Crystal & Symmetry & System & Theory & Remark & Result \\
\hline
CdGaSbS & R3m & - & OFR2 & doubtful: the gap is so narrow that the bands may be inverted & electron band mass 0.06 m_e \\
Co$_{4}$Pt$_{3}$Mn$_{2}$ & C2/m & - & PET-OMat-S (machine-learned potential) & - & volume per atom 13.2 A^3/atom \\
Ir$_{7}$Al & I4/mmm & same cell size and shape as Ni$_{7}$Al & HSE12 & - & calculated electronic band gap 0.00 eV \\
imiterite Ag$_{2}$HgS$_{2}$ & - & - & r²SCAN & - & Θ$_{D}$ (elastic) 162.5 K \\
Cr3Pt13 & Amm2 & on the lattice of Cr3Ir13 & HISS & - & magnetic moment per atom 0.63 Bohr magnetons per atom \\
VSb$_{3}$S$_{8}$ & R$\bar{3}$m & - & rev-vdW-DF2 & - & calculated electronic band gap 0.00 eV \\
K$_{2}$ScH$_{5}$ & P4/mmm & same cell size and shape as K$_{2}$AlH$_{5}$ & HSE06+BSE & - & binding energy of the first direct exciton 1.546 eV; optical gap (lowest bright exciton) 1.947 eV \\
Ti$_{3}$Co$_{2}$Ni & C2/c & -0.75% axial strain in the [001] direction & GGA-PBEsol & - & density of states N(E) averaged over approximately E$_{F}$ ± 0.4 eV 0.732 states/eV per atom; energy relative to the unstrained structure 0.556 meV per atom; stress along the uniaxial loading direction (positive for tension) -1.573 GPa \\